| Formula | Space group | System | Theory | Remark | Result |
|---|---|---|---|---|---|
| V2Ti3C5 | C2/m | - | r2SCAN | - | volume per atom 9.6 Å^3/atom |
| NaCuZrS3 | Cmcm | Ag substituting for Cu, 1 in 6 | MS1 | doubtful: it includes the strain energy of another functional's geometry | substitution energy E_sub 0.87 eV |
| AlGaSc | Pnma | (001) face, 7.9 Å thick | HSE06 | - | D(E) averaged from about 0.2 eV below to about 0.2 eV above EF 0.359 states/eV per atom |
| Al2Ta3C | P4_132 | substitutional Be on the Al site (Be_Al), 12.5% Be doping | r2SCAN | - | lattice parameter a 7.035 Å; mean dopant-site bond length (CN = 12) 2.827 Å; ΔV_atom/V_atom -1.020 % |